Simulation summary

- a-SiO2 with an OH site density of 4.1 sites/nm², HfCl4 adsorbed on a full inhibitor layer of butylphosphonic acid (bound by BuPO3H2 + OH* → PC4H10O3* + H2O; 3.4 per nm²), less one molecule per cell,, 1.45 nm² supercell, gas pressure 10 Pa: transition-state theory on ωB97M-V//r2SCAN+rVV10 (remark: not checked against measurements; one patch of a glass that a learned potential made; the slab has a lower form; with estimated vibrations) log10 of the equilibrium fractional coverage by the intact molecule at 250 °C, ignoring reactions 0.0
- NiSi (No. 62), Fe impurity, element-rich limits at μi = μi(pure element) or where a vacancy formation energy reaches zero, other compounds neglected: RPBE on r2SCAN geometries (remark: the same calculation in r2SCAN missed its lab check; this route is in doubt) equilibrium activation energy for diffusion by the Ni vacancy mechanism, relative to its most stable site (Ni-rich limit) 4.28 eV, equilibrium Ea for Ni-vacancy-assisted diffusion from the ground-state site, Si-rich 3.35 eV
- Mo (110), bare, reaction [C8H17S]* + MoCl5 → Cl* + [C8H17S]MoCl4* at a full inhibitor layer of 1-octanethiol (bound by OctSH → C8H17S* + ½ H2; 5.9 per nm²), less one molecule per cell,, 1.54 nm² supercell: r2SCAN+rVV10 (remark: the reference layer relaxed to a lower form) d_short(Mo-S) of the reacting pairs at the TS 2.47 Å, longer of the two reacting Mo-S distances at the TS 3.59 Å, d_short(Mo-Cl) of the reacting pairs at the TS 2.91 Å, longer of the two reacting Mo-Cl distances at the TS 3.04 Å
- the gas-phase dissociative ionization e⁻ + Si(vinyl)Cl2 → SiCl2⁺ + C2H3 + 2 e⁻: r2SCAN-D4//ωB97X-D3(BJ) (remark: not checked against measurements) thermochemical threshold Eth(0 K) 11.80 eV
- C diffusion along the Σ5 (001) twist grain boundary in fcc Rh: DFT-PBEsol (remark: the same calculation in r2SCAN missed its lab check) relative energy of substitutional C, referenced to the most stable C state there 1.26 eV, energy of the C interstitial relative to the lowest-energy C configuration there 0.00 eV
- a-Al2O3 with an OH site density of 7.2 sites/nm², reaction C4H11O3Si* + H* → Si(nBu)(OH)3 at a full inhibitor layer of butyltrihydroxysilane (bound by Si(nBu)(OH)3 + OH* → SiC4H11O3* + H2O; 3.6 per nm²), 1.11 nm² supercell: transition-state theory on r2SCAN+rVV10 (remark: this method missed its lab check on layers' densities and losses; one patch of a glass that a learned potential made; the slab has a lower form; with estimated vibrations) Arrhenius activation energy for the forward reaction (250 °C) 0.86 eV, log10(A/s⁻¹) for the forward reaction at 250 °C 12.9, base-10 logarithm of the forward rate constant in s⁻¹ at 250 °C 4.6, base-10 logarithm of the reverse rate coefficient in s⁻¹ at 250 °C 11.9, Arrhenius activation energy for desorption of the gaseous product at 250 °C 1.91 eV, log10 of the attempt frequency for desorption of the volatile product in s⁻¹ at 250 °C 19.7
- Ru (No. 194), substitutional Zr solute on the Ru site at the core of a basal-slip ⟨a⟩ edge dislocation, Burgers vector b = 1/3⟨11-20⟩, dislocation line ∥ ⟨1-100⟩, glide plane (0001), defect spacing along the line 9.3 Å: DFT-PBEsol bulk value of the shortest Zr bond length 2.69 Å, q_Löwdin(Zr), bulk 0.03 e
- FSG (SiOF) with 7 at.% F (modeled as Si36F8O68), reaction Si-F + HBr → Si-Br + HF of one molecule with one Si-F bond, at one 1.58 Å Si–F bond selected for a low transition-state energy, attacked Si coordinated by 1 F and 3 O, leaving F by 1 Si: PBE0-D3(BJ) on r2SCAN+rVV10 geometries (remark: not checked against measurements; the glass is a bond-switching model) energy of the pre-reaction complex relative to the gas-phase molecule and the bare glass -0.46 eV
- La- and Nb-codoped o-ZrO2 (Pca2₁), La at 3.12% and Nb at 3.12% of the cation sublattice, cell and ions relaxed to zero stress, single Zr30LaNbO64 SQS cell: r2SCAN+rVV10 effective coordination number of oxygen 3.3, mean O bond length 2.144 Å
- a-InGaZnO (In:Ga:Zn = 1:2:1), O atom (bonded to 2 In and 1 Ga; 2.53 Å from the defect) at interstitial H (charge -1; as a hydroxyl; nearest metals In at 2.6 Å, Ga at 2.6 Å, In at 2.6 Å, Ga at 2.9 Å and Ga at 3.3 Å): HSE06 on r2SCAN geometries (remark: such values missed their lab check; a learned potential made the glass; metals trap two of the electrons, and in HSE06 such forms are almost never as stable as charge +1; includes a lasting rearrangement of the glass) ¹⁷O C_Q 5.07 MHz
- gas-phase reaction SiH3(OEt) → SiH4 + MeCHO: ωB97M(2)//PBE0-D3(BJ) (remark: not checked against measurements) one-step activation enthalpy at 298 K 296.1 kJ mol⁻¹
- borophosphosilicate glass with three B and two P to 14 Si (modelled as Si28B6P4O75), one CH4 molecule, at one cell's bottleneck, in a ring of 5 Si, 2 B and 7 O atoms, centred 1.98 Å from the nearest atom of the undisturbed glass, closest contact H to O 2.03 Å: rev-vdW-DF2 on r2SCAN+rVV10 geometries (remark: not checked against measurements; the glass is a bond-switching model; bonds of the glass change; counted from a lower form of the glass) permeation barrier (highest point on the lowest-barrier path through the glass, relative to the free gas) 2.19 eV, activation energy for diffusion, from the most stable site to the top of the easiest path through the glass 2.41 eV